DFT results

Compound, Symmetry, Case, Method, Result
gaseous W(PF3)⁺, -, "sextet, cation of: (trifluorophosphine)tungsten", ωB97X-D3(BJ), W-P distance 2.409 Å
Cu, "Fm-3m, No. 225", "W_Cu–P_Cu defect pair, 108 atoms in the defect-free supercell", DFT (r2SCAN), W-P distance (in the most stable configuration found) 2.44 Å